DFT results

When K2RuO2F [P-3m1] is calculated with LDA (remark: doubtful: it includes the strain energy of another functional's geometry), the ΔH_f is -1.8 eV per atom.
We ran r²SCAN on Ca2PtIn [P4/mmm] and found that its ΔH_f is -0.7 eV per atom.
When Sc3AgGa2 [P4/mmm] is calculated with r²SCAN, the ΔH_f is -0.5 eV per atom.
We ran HSE06 on ZnTlAlS3Te [P1] and found that its ΔH_f is -0.7 eV per atom.
When ordered In0.5Ga1.5Te5 [Cm] is calculated with LDA (remark: doubtful: it includes the strain energy of another functional's geometry), the ΔH_f is -0.2 eV per atom.
When CaMgBiBr [R-3m] is calculated with PET-MAD-S 1.6+D3(BJ) (machine-learned potential), the ΔH_f is -1.4 eV per atom.
When ZnCdGa4O8 [C2/m] is calculated with r2SCAN+D3(BJ), the ΔH_f is -1.9 eV per atom.
When BeZnCdS2Se [P21] is calculated with SG4 (remark: doubtful: it includes the strain energy of another functional's geometry), the ΔH_f is -0.7 eV per atom.
We ran r²SCAN on CuZn2AlTe4 [I-42m] and found that its ΔH_f is -0.5 eV per atom.
When AgGaSe2 [P-4m2] is calculated with LDA (remark: doubtful: it includes the strain energy of another functional's geometry), the ΔH_f is -0.3 eV per atom. In the lab, AgGaSe2 (I-42d) shows a formation enthalpy of -239.4 kJ/mol (298 K, EMF).
We ran PBEsol+D3(BJ) on Li2CaTiO4 [I-42m] and found that its ΔH_f is -2.8 eV per atom.
We ran optPBE-vdW on KLa2FeO6 [R-3] and found that its ΔH_f is -2.5 eV per atom.